Calculated properties

r²SCAN run on Ba3Mg4In2 in #12 finished: width of hyperbolic range = 0.00 eV, mean interband ε2 from 800 to 2500 nm = 34
r²SCAN run on Ti4GaSiN2 in #187 finished: colour CIELAB (L*) = 78, colour CIELAB (a*) = -3, colour CIELAB (b*) = 1, colour CIELAB (C*) = 3
r²SCAN run on MgNiRh2 in #119 finished: mean interband ε2 from 800 to 2500 nm = 65
r²SCAN run on YAl in Pm-3m finished: energy of formation = -0.44 eV per atom
r²SCAN run on Li3Sr2US6 in C2/m finished: volume = 22.9 Å³ per atom
r²SCAN run on CaCu2Al2 in #139 finished: energy of formation = -0.22 eV per atom
r2SCAN+U run on SmMn(SeO3)2Cl in #2 finished: other spins edge below the valence band top = 0.92 eV, other spins edge above the conduction band bottom = 0.01 eV
r²SCAN run on Cu6CmO8Cl in #225 finished: nearest neighbours (Cu–O) = 1.92 Å, nearest neighbours (Cm–O) = 2.33 Å, nearest neighbours (Cu–Cl) = 3.27 Å
r²SCAN run on ThRhSi3 in #107 finished: nearest neighbours (Rh–Si) = 2.37 Å, nearest neighbours (Th–Si) = 3.12 Å
r2SCAN+rVV10 run on Cs3Cd2SnCl9 in P-3m1 finished: electron density of states mass = 0.31 m_e, effective density of conduction states at 300 K = 4.3e+18 per cm³, distance to the next conduction band = 1.76 eV, hole mass = 0.78 m_e, hole density of states mass = 1.2 m_e, effective density of valence states at 300 K = 3.5e+19 per cm³
r²SCAN run on V2Co9Al in P4/mmm finished: magnetisation = 0.70 T, spin polarisation at Fermi level = -85 %
r2SCAN+rVV10 run on Ca2MgAs2 in #36 finished: field gradient Vzz (Mg) = 0.92 ×10²¹ V/m², field gradient's asymmetry (Mg) = 0.77, quadrupole coupling size (Mg) = 4.45 MHz, highest NQR line (Mg) = 1.22 MHz